DFT results

| crystal | space group | functional | remark | density of states within about 0.2 eV of the Fermi energy [states/eV per atom] | Fermi-surface average of v_F [10⁵ m/s] |
|---|---|---|---|---|---|
| InCuSb | F4̄3m | LDA | doubtful | 0.424 | 9.961 |